Calculated properties

Within HSE, NiCuSn4 in P4/mmm is found to have a volume of 21.2 Å3/atom.
CdZnO2 in I-42d was studied in r2SCAN+D3(BJ)-ATM, where its volume equals 13.7 Å3/atom.
orthorhombic Sn2OFI in Cmme, #67 was studied in SevenNet-l3i5+D3(BJ) (machine-learned potential), where its volume equals 21.6 Å3/atom.
trigonal Sn2NiAuPd in P3m1, #156 (biaxial ε_∥ = +0.5%, (10-10) plane) was studied in optB88-vdW, where its volume equals 19.4 Å3/atom.
Within PET-OMat-S (machine-learned potential), MgAg2SiSe4 in I-4 is found to have a volume of 25.8 Å3/atom.
Within HSE, monoclinic Sn3AlLu2O6 in C2/m, #12 is found to have a volume of 15.0 Å3/atom.
Within GGA-PBEsol, SrMgZnGa2 in I-4m2 (-0.75% biaxial strain in the (110) plane) is found to have a volume of 21.2 Å3/atom.
cubic TaRbF3 in Pm-3m, #221 (biaxial ε_∥ = -2.25%, (001) plane) was studied in HSE, where its volume equals 16.1 Å3/atom.